DFT results

ωB97X-D3(BJ) run on the gas-phase oxidative addition TaHCp2 + PH3 → TaH2(PH2)Cp2 finished: d(P–H) of the broken bond in the product = 2.40 Å, P–H Mayer bond order in the product (broken bond) = 0.04, d(Ta–P) of the new bond in the product = 2.56 Å, MBO of the newly formed Ta–P bond in the product = 1.05, d(Ta–H) of the new bond in the product = 1.75 Å, MBO of the newly formed Ta–H bond in the product = 0.85